Calculated properties

1. Tl3SrInTe3 [Fmm2]: DFT-HSE06 theoretical lowest direct bandgap 0.65 eV
2. LiGdO2 [P21/c]: DFT-r2SCAN theoretical lowest direct bandgap 4.50 eV
3. CoCrO3 [R32]: DFT-PBE theoretical lowest direct bandgap 0.75 eV
4. Sr2SbF7 [C2/c]: DFT-PBE theoretical lowest direct bandgap 5.08 eV
5. KVN2 [I-42d]: DFT-HSE06 theoretical lowest direct bandgap 1.82 eV
6. FrKAu2Cl6 [P1]: HSEsol theoretical lowest direct bandgap 2.16 eV, theoretical band gap including spin-orbit coupling 1.93 eV, mass density 4.68 g/cm³, energy relative to competing phases 14 meV atom⁻¹
7. Ba3P2S8 [P-3m1]: r2SCAN+rVV10 theoretical lowest direct bandgap 2.29 eV
8. zinc hexathiohypodiphosphate (Zn2P2S6) [C2/m]: DFT-HSE06 theoretical lowest direct bandgap 3.58 eV
9. potassium hexaiodotellurate(IV) (K2TeI6) [Fm-3m]: DFT-HSE06 theoretical lowest direct bandgap 2.09 eV
10. potassium tetraselenoantimonate (K3SbSe4) [R3c]: DFT-HSE06 theoretical lowest direct bandgap 2.40 eV
11. BaAgTeCl [P4/nmm]: r2SCAN+rVV10 theoretical lowest direct bandgap 1.70 eV
12. barium fluorozirconate (BaZrF6) [R-3m]: DFT-HSE06 theoretical lowest direct bandgap 8.79 eV
13. TlMgBr3 [Pnma]: DFT-HSE06 theoretical lowest direct bandgap 4.07 eV
14. Cs2BeO2 [P21/c]: DFT-HSE06 theoretical lowest direct bandgap 3.87 eV, mass density 4.37 g/cm³, energy relative to competing phases -34 meV atom⁻¹
15. Ca2GeSiN4 [I-4]: DFT-HSE06 theoretical lowest direct bandgap 5.05 eV, mass density 3.92 g/cm³
16. CsAuO2 [Cmcm]: DFT-HSE06 theoretical lowest direct bandgap 3.75 eV, mass density 6.03 g/cm³, energy relative to competing phases -105 meV atom⁻¹
17. K2OsO2Cl4 [I4/mmm]: r2SCAN+rVV10 theoretical lowest direct bandgap 2.02 eV
18. Tl2NbOF5 [I4mm]: DFT-HSE06 theoretical lowest direct bandgap 5.00 eV
19. Sr2MnUO6 [P21/c]: DFT-r2SCAN theoretical lowest direct bandgap 0.39 eV
20. LiMgGaF6 [P-31c]: DFT-r2SCAN theoretical lowest direct bandgap 7.25 eV
21. CaLa2Se4 [P4/mmm]: DFT-HSE06 theoretical lowest direct bandgap 0.84 eV
22. Cs2Rb2V3F10 [I4/mmm]: r2SCAN+U theoretical lowest direct bandgap 3.05 eV
23. OsWO2Cl6 [Pc]: r2SCAN+rVV10 theoretical lowest direct bandgap 0.12 eV
24. KSc2PS2 [R-3m]: DFT-HSE06 theoretical lowest direct bandgap 2.18 eV